Computed values

hybrid DFT (HSE06) run on rutile MnF2 finished: computed VBM–CBM gap = 4.9 eV; vs lab value: band gap = 9.0 eV (rutile)
HSE06@PBE run on Si2N2O (Cmc21), +2% uniaxial strain along [100] finished: computed VBM–CBM gap = 6.2 eV
DFT (PBE) run on ordered Sn0.5Si0.5O2 (C2), (010)-plane biaxial strain: -1.2% finished: computed VBM–CBM gap = 2.5 eV
HSE06@PBE run on Pb3F5I (Cmc2_1), [010]–[100] shear strain: +3.6% finished: computed VBM–CBM gap = 3.9 eV
hybrid DFT (HSE06) run on SnSi11 (Cm) (remark: doubtful: the step to a band edge, which was taken from another method's bands, may not hold here) finished: computed VBM–CBM gap = 0.6 eV
DFT (PBE) run on tetragonal K2SnBr6, (001)-plane biaxial strain: +2.4% finished: computed VBM–CBM gap = 1.5 eV
LAK run on HfZrGe2O8 (I-4) finished: computed VBM–CBM gap = 4.8 eV
DFT (r2SCAN) run on orthorhombic GdScO3, uniaxial [010] strain of +1.6% finished: computed VBM–CBM gap = 4.5 eV